Formula	Symmetry	Case	Functional	Remark	Result	lab value
RuCo₄Si₁₀	C2/m	external pressure of 8 GPa	r²SCAN	-	volume 12.4 Å³/atom	-
AgF₂H	R-3m	-	GGA-PBE	-	density 4.071 g/cm³; mean distance to the nearest neighbour 1.492 Å; lattice constant a 3.840 Å; lattice constant c 14.08 Å; mean distance from the Ag site to its 6 nearest neighbours 2.519 Å	-
MnSe	R-3m	+1% biaxial strain in the (0001) plane	HSE	-	net magnetic moment 0.00 μB/atom	-
Zn₂TiGeO₆	R3	-	MACE-MPA-0+D3(BJ) (machine-learned potential)	-	volume 10.3 Å³/atom	-
alpha-germanium nitride	-	-	PBE+D3	doubtful: it includes the strain energy of another functional's geometry	formation energy -0.07 eV/atom	Ge3N4 (phase not stated): formation enthalpy = -61.9 kJ/mol, or -0.0917 eV/atom (298 K)
SnGe3Si2N8	Pm	+1.6% uniaxial strain along [010], other dimensions held	GGA-PBEsol	doubtful	hole mass (harmonic mean over directions) 1.827 m_e; energy relative to the unstrained cell 3.701 meV/atom	-
LaAg₂	P6/mmm	-	r²SCAN	-	volume 24.7 Å³/atom	-
titanium	Fm-3m	-	GGA-PBEsol	-	density 4.770 g/cm³; mean distance to the nearest neighbour 2.867 Å; lattice constant a 4.055 Å; mean distance from the Ti site to its 12 nearest neighbours 2.867 Å	Ti (fcc, Fm-3m): a = 4.02 Å (film, nanostructure, nanocrystalline, initial growth stage, ion-beam sputtered); Ti (α (hcp), P63/mmc): density = 4.54 g/cm³ (293 K)
hafnium oxide	P4₂/nmc	(110) biaxial strain, ε_∥ = +2%, ε_⊥ = 0	GGA-PBEsol	without LO-TO splitting	highest zone-center phonon frequency 653 cm-1	unstrained HfO2 (monoclinic, P21/c): highest zone-centre phonon = 774 cm⁻¹ (highest Raman-active mode, Raman spectroscopy)
cubic silver oxide	-	-	HSE	-	theoretical band gap 1.12 eV	band gap = 1.2 eV
CrTiN₂	P4/mmm	-3% strain along [001], no Poisson relaxation	PET-OMat-S (machine-learned potential)	-	energy relative to the unstrained cell 14.14 meV/atom; uniaxial stress, positive in tension -17.64 GPa	-
NaSnP	P6₃mc	biaxial ε_∥ = +3%, (10-10) plane	PET-OMAD-S (machine-learned potential)	-	volume 26.2 Å³/atom	-